formula; system; functional; remark; E_seg(Y) relative to the slab's central layers (negative means segregation is preferred) [eV per Y]
freestanding anatase-phase (I41/amd) TiO2 nanosheet with (101) faces and 6 cation layers; unpassivated slab, 2×1 in-plane supercell, 1 Y in place of Ti and 1 H interstitial per 39 Å², dopants in the outermost cation plane; r²SCAN+rVV10; this method missed its lab check; -0.759
free-standing wz-AlN(10-10) (bulk space group P6_3mc, thickness of 6 cation layers); 3x2 cell, bare film, Y-doped at 1 Al sites, cell area 92 Å², dopants at the surface cation sites; PBEsol on r²SCAN+rVV10 geometries; the same calculation in r2SCAN+rVV10 missed its lab check; -2.137
vacuum-separated ZrO2 (111) slab containing 6 cation planes and constructed from the non-centrosymmetric orthorhombic structure (space group Pca2_1); polar axis c, 1 OH⁻ on the positive face and 1 H⁺ on the negative face, with 2 Y for Zr and 1 O vacancy per 46 Å² cell, dopants in the outermost cation layer at the negative face; r²SCAN on r²SCAN+rVV10 geometries; "the same calculation in r2SCAN+rVV10 missed its lab check; includes a lasting rearrangement of the host"; -0.627
substrate-free cubic CeO2 film (Fm-3m fluorite phase, (111) orientation, 6 cation layers); p(1×2), clean surfaces, 2 Y on Ce sites plus 1 O vacancy per 102 Å², dopants one cation layer below the surface; r²SCAN+rVV10; this method missed its lab check; -0.120
free-standing wz-GaN(10-10) (bulk space group P6_3mc, thickness of 6 cation layers); 2×1 cell, bare, 1 Y_Ga per 33 Å² cell, dopants in the second cation layer; r²SCAN on r²SCAN+rVV10 geometries; the same calculation in r2SCAN+rVV10 missed its lab check; -0.235
a free-standing (111) film of 6 cation layers cut from monoclinic (P21/c) Hf0.5Zr0.5O2; Hf and Zr in alternate planes, bare, doped with 2 Y for Hf and 1 O vacancy per 49 Å² cell, dopants in the second cation layer; PBEsol on r²SCAN+rVV10 geometries; the same calculation in r2SCAN+rVV10 missed its lab check; -0.555